First-principles data

SevenNet-l3i5 (machine-learned potential) predicts that CoIr in R-3m (2 + 2 superlattice) has a volume of 12.9 Å³ per atom.